Simulation summary

crystal, case, method, remark, result
amorphous indium-zinc oxide (1:1 In:Zn), "In atom (bonded to 6 O at 2.11 to 2.29 Å), pristine structure from quench run 6", r2SCAN meta-GGA, "such values missed their lab check, which had only other elements; a learned potential made the glass", C_Q (e²qQ/h) of ¹¹⁵In 96 MHz; electric field gradient asymmetry parameter 0.38
"amorphous multicomponent oxide with In, Ga and Zn cations in a mole ratio of 3:1:1", "In atom (neighbours O at 1.99, 2.06, 2.18, 2.29 and 2.61 Å; nearest metal In at 3.16 Å; 2.46 Å from the defect) at an O vacancy (charge +2; the missing O was bonded to 3 In; nearest metals In at 2.2 Å, In at 2.5 Å, In at 3.1 Å, Ga at 3.5 Å and In at 3.5 Å)", HSE06 on r2SCAN geometries, "such values missed their lab check, which had only other elements; a learned potential made the glass; the sign means little, as η is near 1", C_Q (e²qQ/h) of ¹¹⁵In -511 MHz; electric field gradient asymmetry parameter 0.94
"amorphous multicomponent oxide with In, Ga and Zn cations in a mole ratio of 2:1:3", "In atom (bonded to 4 O and 1 H; to 5 O without the defect; 2.08 Å from the defect) at an O vacancy holding one H (charge +1; as H on metal; the missing O was bonded to 3 In; nearest metals In at 2.1 Å, In at 2.2 Å, In at 2.6 Å, Ga at 2.7 Å and Ga at 3.2 Å)", LAK on r2SCAN geometries, "such values missed their lab check, which had only other elements; a learned potential made the glass", C_Q (e²qQ/h) of ¹¹⁵In 153 MHz
amorphous In-Zn oxide (In:Zn = 2:1), "In atom (bonded to 4 O and 1 H; to 4 O without the defect; 2.24 Å from the defect) at interstitial H (charge -1; as H on metal; nearest metals Zn at 1.7 Å, In at 2.1 Å, In at 2.2 Å, In at 3.0 Å and In at 3.0 Å)", HSE06 on r2SCAN geometries, "such values missed their lab check, which had only other elements; a learned potential made the glass; usually not the lowest form at this charge", C_Q (e²qQ/h) of ¹¹⁵In 170 MHz
amorphous indium-zinc oxide (1:3 In:Zn), "In atom (bonded to 5 O; 3.69 Å from the defect) (the lower in coupling of 2 such) at an O vacancy with one H 3.9 Å away (charge -1; as H on metal; the missing O was bonded to 1 In and 3 Zn; the metals nearest to the vacant site are Zn at 1.5 Å, Zn at 1.7 Å, Zn at 1.8 Å, Zn at 2.6 Å and Zn at 2.9 Å)", HSE06 on r2SCAN geometries, "such values missed their lab check, which had only other elements; a learned potential made the glass; metals trap two of the electrons, and in HSE06 such forms are almost never as stable as charge +1", C_Q (e²qQ/h) of ¹¹⁵In -306 MHz
"amorphous multicomponent oxide with In, Ga and Zn cations in a mole ratio of 2:2:1", "In atom (bonded to 6 O; 3.90 Å from the defect) at interstitial H (charge +1; as a hydroxyl; nearest metals In at 2.7 Å, Zn at 2.9 Å, In at 3.0 Å, Zn at 3.0 Å and In at 3.0 Å)", LAK on r2SCAN geometries, "such values missed their lab check, which had only other elements; a learned potential made the glass; includes a lasting rearrangement of the glass; the sign means little, as η is near 1", C_Q (e²qQ/h) of ¹¹⁵In 210 MHz
"amorphous multicomponent oxide with In, Ga and Zn cations in a mole ratio of 3:2:1", "In atom (bonded to 6 O at 2.06 to 2.51 Å), pristine structure from quench run 5", r2SCAN meta-GGA, "such values missed their lab check, which had only other elements; a learned potential made the glass", C_Q (e²qQ/h) of ¹¹⁵In -220 MHz; electric field gradient asymmetry parameter 0.36
amorphous indium-gallium oxide (2:1 In:Ga), "In atom (bonded to 6 O; 3.99 Å from the defect) at an O vacancy (charge +2; the missing O was bonded to 4 In; nearest metals In at 2.3 Å, In at 2.3 Å, In at 2.5 Å, In at 2.7 Å and Ga at 3.8 Å)", HSE06 on r2SCAN geometries, "such values missed their lab check, which had only other elements; a learned potential made the glass", C_Q (e²qQ/h) of ¹¹⁵In -80 MHz
"a-InGaZnO₄ (low density, 4.75 g/cc)", "In atom (bonded to 5 O; 3.28 Å from the defect) at an O vacancy holding one H (charge -1; as H on metal; the missing O was bonded to 3 In; nearest metals In at 1.7 Å, In at 1.7 Å, In at 2.2 Å, Zn at 3.1 Å and Zn at 3.3 Å)", LAK on r2SCAN geometries, "such values missed their lab check, which had only other elements; a learned potential made the glass; it may ionize in a larger cell; metals trap two of the electrons, and in HSE06 such forms are almost never as stable as charge +1", C_Q (e²qQ/h) of ¹¹⁵In -179 MHz
amorphous indium-zinc oxide (5:1 In:Zn), "In atom (bonded to 5 O; 3.28 Å from the defect) at interstitial H (charge +1; as a hydroxyl; nearest metals In at 2.6 Å, In at 2.8 Å, In at 2.9 Å, In at 2.9 Å and In at 3.1 Å)", r2SCAN meta-GGA, "such values missed their lab check, which had only other elements; a learned potential made the glass", C_Q (e²qQ/h) of ¹¹⁵In 322 MHz; electric field gradient asymmetry parameter 0.39
"amorphous multicomponent oxide with In, Ga and Zn cations in a mole ratio of 5:1:6", "In atom (bonded to 5 O at 2.07 to 2.33 Å), pristine structure from quench run 5", HSE06 on r2SCAN geometries, "such values missed their lab check, which had only other elements; a learned potential made the glass", C_Q (e²qQ/h) of ¹¹⁵In -181 MHz
amorphous In-Ga oxide (In:Ga = 3:1), "In atom (bonded to 5 O; to 6 O without the defect; 3.80 Å from the defect) at interstitial H (charge -1; as a hydroxyl; nearest metals Ga at 2.3 Å, Ga at 2.4 Å, In at 2.8 Å, In at 3.0 Å and In at 3.1 Å)", r2SCAN meta-GGA, "such values missed their lab check, which had only other elements; a learned potential made the glass; it may ionize in a larger cell; metals trap two of the electrons, and in HSE06 such forms are almost never as stable as charge +1", C_Q (e²qQ/h) of ¹¹⁵In 275 MHz; electric field gradient asymmetry parameter 0.05
amorphous In-Ga-Zn oxide (In:Ga:Zn = 10:1:1), "In atom (bonded to 5 O at 2.09 to 2.35 Å), defect-free, quenched sample 5", HSE06 on r2SCAN geometries, "such values missed their lab check, which had only other elements; a learned potential made the glass", C_Q (e²qQ/h) of ¹¹⁵In -262 MHz
amorphous In-Ga-Zn oxide (In:Ga:Zn = 1:4:1), "In atom (bonded to 6 O; 3.38 Å from the defect) at an O vacancy (charge +2; the missing O was bonded to 3 Ga; nearest metals Ga at 1.6 Å, Ga at 2.3 Å, Ga at 3.0 Å, Ga at 3.2 Å and Ga at 3.3 Å)", r2SCAN meta-GGA, "such values missed their lab check, which had only other elements; a learned potential made the glass; includes a lasting rearrangement of the glass", C_Q (e²qQ/h) of ¹¹⁵In 193 MHz; electric field gradient asymmetry parameter 0.40
amorphous indium-gallium oxide (1:2 In:Ga), "In atom (bonded to 6 O; 3.79 Å from the defect) at an O vacancy holding two H (charge +2; as one H on metal and a hydroxyl; the missing O was bonded to 3 Ga; nearest metals Ga at 2.0 Å, Ga at 2.1 Å, Ga at 2.3 Å, Ga at 2.8 Å and Ga at 3.1 Å)", LAK on r2SCAN geometries, "such values missed their lab check, which had only other elements; a learned potential made the glass", C_Q (e²qQ/h) of ¹¹⁵In -247 MHz
"amorphous multicomponent oxide with In, Ga and Zn cations in a mole ratio of 4:1:1", "In atom (bonded to 4 O and 1 H; to 5 O without the defect; 1.86 Å from the defect) at interstitial H (charge -1; as H on metal; nearest metals Zn at 1.6 Å, In at 1.9 Å, Ga at 2.8 Å, In at 2.9 Å and Ga at 3.0 Å)", r2SCAN meta-GGA, "such values missed their lab check, which had only other elements; a learned potential made the glass; usually not the lowest form at this charge; includes a lasting rearrangement of the glass", C_Q (e²qQ/h) of ¹¹⁵In -300 MHz; electric field gradient asymmetry parameter 0.12
amorphous In₂O₃ (a-In₂O₃), "In atom (bonded to 6 O; to 5 O without the defect; 2.98 Å from the defect) at interstitial H (charge -1; as a hydroxyl; nearest metals In at 2.3 Å, In at 2.6 Å, In at 2.7 Å, In at 2.9 Å and In at 3.0 Å)", LAK on r2SCAN geometries, "such values missed their lab check, which had only other elements; a learned potential made the glass; metals trap two of the electrons, and in HSE06 such forms are almost never as stable as charge +1; includes a lasting rearrangement of the glass; the sign means little, as η is near 1", C_Q (e²qQ/h) of ¹¹⁵In -138 MHz
amorphous indium-gallium oxide (1:1 In:Ga), "In atom (bonded to 5 O at 2.07 to 2.22 Å), pristine structure from quench run 5", r2SCAN meta-GGA, "such values missed their lab check, which had only other elements; a learned potential made the glass", C_Q (e²qQ/h) of ¹¹⁵In 184 MHz; electric field gradient asymmetry parameter 0.23
"amorphous multicomponent oxide with In, Ga and Zn cations in a mole ratio of 2:1:1", "In atom (bonded to 7 O; to 6 O without the defect; 2.98 Å from the defect) at an O vacancy with one H 2.1 Å away (charge -1; as H on metal; the missing O was bonded to 2 Ga and 1 Zn; the metals nearest to the vacant site are Ga at 1.6 Å, Zn at 1.9 Å, Ga at 1.9 Å, Ga at 2.7 Å and Zn at 3.4 Å)", LAK on r2SCAN geometries, "such values missed their lab check, which had only other elements; a learned potential made the glass; it may ionize in a larger cell; metals trap two of the electrons, and in HSE06 such forms are almost never as stable as charge +1", C_Q (e²qQ/h) of ¹¹⁵In -189 MHz
amorphous indium-gallium oxide (1:5 In:Ga), "In atom (neighbours O at 2.12, 2.14, 2.14, 2.16, 2.22 and 2.43 Å; nearest metal Ga at 3.09 Å; 3.91 Å from the defect) at interstitial H (charge +1; as a hydroxyl; nearest metals Ga at 2.5 Å, Ga at 2.6 Å, In at 2.8 Å, Ga at 2.8 Å and Ga at 2.8 Å)", HSE06 on r2SCAN geometries, "such values missed their lab check, which had only other elements; a learned potential made the glass; includes a lasting rearrangement of the glass", C_Q (e²qQ/h) of ¹¹⁵In 296 MHz; electric field gradient asymmetry parameter 0.02